YInO3 [P63/mmc], on the lattice of LaInO3 by DFT-PBEsol -> theoretical min. direct gap 2.049 eV
KNaSb2O4 [C2] by PBEsol+D3(BJ) (remark: doubtful) -> hole effective mass (harmonic mean over directions) 1.443 m0
Sc2HfCu [P4/mmm] by OFR2 -> formation energy per atom -0.09 eV per atom
W3Te4S2 [P1] by optPBE-vdW -> highest Γ-point phonon frequency of the simulation cell 361.1 cm^-1, E_mix (ref. WS2 and WTe2, both R3m) 16.50 meV/atom
Rb4Pd2SeS3 [Cm] by DFT-PBEsol (remark: doubtful) -> hole effective mass (harmonic mean over directions) 1.442 m0
In3P2As [P63mc] by DFT-PBEsol -> C33 123.2 GPa, C44 24.42 GPa, νH 0.295, estimated Vickers hardness (empirical correlation) 4.495 GPa, polycrystalline P-wave velocity 4.494 km s⁻¹, vt (polycrystal) 2.423 km s⁻¹
Cu2SiSe3 [Cmc21] by DD-r²SCANH -> theoretical min. direct gap 1.671 eV
Cs3KPt2H4 [P-4m2], on the lattice of KRb3Pt2H4 by DFT-PBEsol (remark: without LO-TO splitting) -> maximum zone-center phonon frequency (no LO-TO splitting) 2029 cm^-1